crystal & space group & system & functional & remark & log10 of the vacancy concentration per host atom required to trap 50% of the Ar at 100 °C & log10 of the vacancy concentration per host atom required to trap 50% of the Ar at 400 °C & log10 of the vacancy concentration per host atom required to trap 50% of the Ar at 800 °C \\
\hline
cobalt aluminide & Pm-3m & Ar bound to the Al vacancy & DFT (r2SCAN) & not checked against measurements; run without spin, though r2SCAN would give the crystal moments; the small cell strains the interstitial, raising its energy & -95.1 & -52.7 & -33.1 \\
purple plague & Fm-3m & Ar bound to the Al vacancy & RPBE on rescaled r2SCAN geometries & not checked against measurements & -33.5 & -18.9 & -11.9 \\
Al3Ni2 & P-3m1 & Ar bound to the Ni vacancy & RPBE on rescaled r2SCAN geometries & not checked against measurements & -19.8 & -11.4 & -7.5 \\
AlTi2C & P6_3/mmc & Ar bound to the C vacancy & RPBE on rescaled r2SCAN geometries & not checked against measurements & -1.6 & -1.0 & -0.7 \\
Ru2Al3 & I4/mmm & Ar trapped at a vacancy of Ru & r2SCAN+rVV10 on rescaled r2SCAN geometries & not checked against measurements; the small cell strains the interstitial, raising its energy & -69.1 & -38.8 & -24.7 \\